Simulation summary

Task: estimate the r2SCAN result for Ag$_{3}$PtMg$_{2}$O$_{6}$ (C2/m).
Answer: cell volume per atom 12.5 Å^3/atom

Task: estimate the PET-OMat-S (machine-learned potential) result for a Li-on-Mg substitution (Li$_{Mg}$) in In$_{3}$Hf$_{2}$Mg (Cmmm) (1-in-6 replacement).
Answer: energy of substitution -0.15 eV

Q: What does PBEsol give for Ag$_{4}$BaAs$_{2}$ (P4$_{2}$/mnm) (remark: without LO-TO splitting)?
A: The top zone-centre optical mode is 171 cm^-1.

Q: What does sX-LDA give for In$_{7}$AlHg$_{2}$Sb$_{8}$Te$_{2}$ (Pm) (remark: doubtful: it includes the strain energy of another functional's geometry)?
A: The formation energy referenced to the R3m phases of HgIn$_{4}$Sb$_{4}$Te and HgAl$_{4}$Sb$_{4}$Te is 6.308 meV/atom.